Computed values

KY(SeO4)2 in C2/m by r²SCAN -> E_hull 16 meV/atom, cohesive energy (E_coh) 4.42 eV/atom, volumetric mass density 3.29 g/cc
FeNiPt6 in P4/mmm, No. 123 by r²SCAN -> D(EF) with spin-orbit interaction 0.98 per eV per atom, cohesive energy Ec including the spin-orbit interaction 5.19 eV/atom
Hf3Al3N in Fd-3m, No. 227 by r²SCAN -> Hf 5d partial density of states at the Fermi level per eV per Hf atom 0.63, Al 3p partial density of states at the Fermi level per eV per Al atom 0.19, N 2p partial density of states at the Fermi level per eV per N atom 0.12
BaNi2In2 in C2/m, No. 12 by r²SCAN -> unscreened Drude plasma frequency ħω_p 3.95 eV, smallest principal Drude plasma energy ħω_p 3.24 eV, lowest volume plasmon energy Ep 10.43 eV, −ε1/ε2 at 633 nm 0.42, absorptance averaged over the solar spectrum in the opaque limit 40 %, luminous transmittance T_lum for a 10 nm thin film 36 %
SrZrSi2O7 in P21/c, No. 14 by r²SCAN -> strontium electric field gradient (Vzz) 4.91 ×10²¹ V/m², (Vxx − Vyy)/Vzz at the Sr site 0.91, magnitude of the Sr quadrupole coupling constant 36.2 MHz, highest Sr NQR frequency 5.61 MHz, zirconium electric field gradient (Vzz) -2.58 ×10²¹ V/m², (Vxx − Vyy)/Vzz at the Zr site 0.24
NiIrO4 in Cmmm by HSE06 -> largest sphere-integrated Ni moment magnitude 1.66 μB, largest sphere-integrated Ir moment magnitude 0.40 μB, largest sphere-integrated O moment magnitude 0.14 μB
Cu2AuGaSe4 in I-42m, No. 121 by r²SCAN -> ⟨V_Bader⟩(Cu) 14.7 Å3, ⟨V_Bader⟩(Au) 25.2 Å3, ⟨V_Bader⟩(Ga) 14.8 Å3, ⟨V_Bader⟩(Se) 27.1 Å3
LaRh4Se8 in R-3m, No. 166 by r²SCAN -> average net Bader charge per La atom 1.81 e, average net Bader charge per Rh atom 0.35 e, average net Bader charge per Se atom -0.40 e
AlTi4Se4S4 in F-43m, No. 216 by r²SCAN -> E_hull 12 meV/atom, cohesive energy (E_coh) 4.82 eV/atom, volumetric mass density 3.96 g/cc
Ba2GaN in Pnma, No. 62 by r²SCAN+rVV10 -> reflectance at a wavelength of 450 nm 31 %, reflectance at a wavelength of 550 nm 30 %, reflectance at a wavelength of 633 nm 28 %, reflectance at a wavelength of 650 nm 27 %
LaNb2O6Cl in Pnma by r²SCAN shifted to the HSE06 gap -> RI at 589 nm (along a) 2.21, index of refraction for b-polarized light (589 nm) 2.20, refractive index at 589 nm for light polarized along c 2.25
La8PdAs3Te4 in R-3m, No. 166 by r²SCAN+rVV10 -> saturation magnetization 0.041 T, spin polarization of the density of states at the Fermi level -15 %
LaAuCd in P-62m by r²SCAN -> reflectance at a wavelength of 450 nm 51 %, reflectance at a wavelength of 550 nm 59 %, reflectance at a wavelength of 633 nm 64 %, reflectance at a wavelength of 650 nm 63 %
Ti3As in P42/n, No. 86 by r²SCAN -> magnetic moment per atom 0.00 μ_B/atom
Ag3IrCl2F6 in C2/m, No. 12 by r²SCAN -> Ag 4d orbital occupancy per atom 9.8, occupied Ag 4d band center relative to the Fermi level -2.10 eV, Ir 5d orbital occupancy per atom 6.3, occupied Ir 5d band center relative to the Fermi level -4.23 eV, Cl 3p orbital occupancy per atom 5.5, occupied Cl 3p band center relative to the Fermi level -3.09 eV
Li2MgIn in Fm-3m by r²SCAN -> shear modulus μ 24.4 GPa, modulus of elasticity in tension 58.8 GPa, negative ratio of transverse to axial strain 0.21, volumetric mass density 3.42 g/cc, B 33.3 GPa, universal anisotropy factor AU 3.7
LiIn(SeO4)2 in C2/m by r²SCAN shifted to the HSE06 gap -> photon energy hν at the 1 per micron onset of direct absorption 5.32 eV, calculated absorption onset energy minus bandgap 0.90 eV, photon energy hν at the 10 per micron onset of direct absorption 5.93 eV, direct absorption coefficient at 589 nm 0.00 per μm, ideal PCE at 0.5 μm absorber thickness (direct transitions only) 0.0 %
NbRhP2 in Pnma, No. 62 by r²SCAN -> Nb 4d partial density of states at the Fermi level per eV per Nb atom 0.58, Rh 4d partial density of states at the Fermi level per eV per Rh atom 0.42, P 3p partial density of states at the Fermi level per eV per P atom 0.18
USbSe4 in C2/m, No. 12 by r²SCAN+rVV10 -> electron effective mass along the b axis 3.2 mₑ, effective mass of electrons at an angle of 24° to the normal of the ab plane 5.5 mₑ, electron mass 5° off the [10−1] direction 24 mₑ
Li3Ca2MoO6 in C2/m, No. 12 by r²SCAN+U -> magnetic moment per atom 0.00 μ_B/atom
K2MoI2Cl4 in C2/m, No. 12 by r²SCAN+U+rVV10 shifted to the HSE06 gap -> calculated absorption onset energy minus bandgap 0.39 eV, photon energy hν at the 10 per micron onset of direct absorption 2.93 eV, direct absorption coefficient at 589 nm 0.75 per μm, ideal PCE at 0.5 μm absorber thickness (direct transitions only) 14.6 %
germanium selenide (GeSe) in Pmmn, No. 59 by r²SCAN shifted to the HSE06 gap -> calculated absorption onset energy minus bandgap 0.20 eV, photon energy hν at the 10 per micron onset of direct absorption 1.28 eV, direct absorption coefficient at 589 nm 69 per μm, ideal PCE at 0.5 μm absorber thickness (direct transitions only) 10.3 %
indium(III) telluride (In2Te3) in P61, No. 169 by r²SCAN+rVV10 -> formation enthalpy -0.40 eV/atom; vs lab value: In2Te3 (F-43m): formation enthalpy -47.4 kcal/mol (298 K, combustion calorimetry)
CuUCl6 in Cm, No. 8 by r²SCAN+rVV10 -> minimum copper–chlorine bond distance d_min 2.24 Å, minimum uranium–chlorine bond distance d_min 2.48 Å
La2Ni3Zn2 in C2/m, No. 12 by r²SCAN -> D(EF) 0.59 per eV per atom
Ti6WZn5 in Cmmm, No. 65 by r²SCAN -> elastic constant C44 101 GPa, elastic constant C55 99.7 GPa, elastic constant C66 17.1 GPa
Na2Mg2AsP in P4mm, No. 99 by r²SCAN + SOC -> energy separation of the spin-split valence bands 0.00 meV, energy separation of the spin-split conduction bands 0.00 meV, k-linear conduction-band spin-splitting coefficient 0.05 eV Å
Cs3ThF7 in Cm, No. 8 by r²SCAN -> cell volume per atom 25.1 A^3/atom
Ga4B6O15 in R3, No. 146 by r²SCAN shifted to the HSE06 gap -> long-wavelength refractive index 1.64, electronic dielectric constant 2.68, refractive index at a wavelength of 589 nm 1.65, optical anisotropy Δn in the long-wavelength limit 0.032, refractive-index anisotropy at 589 nm 0.033, Abbe's number 73
NiRuSe4 in P21/c, No. 14 by r²SCAN -> formation enthalpy -0.42 eV/atom
Co2Ni2Ir5 in C2/m, No. 12 by r²SCAN -> Co local moment 2.07 μB, Ni local moment 0.78 μB
Ca3Zn3Si in C2/m, No. 12 by r²SCAN -> absorptive part of the interband relative permittivity at 3 eV 12, absorptive part of the interband relative permittivity at 5 eV 4.2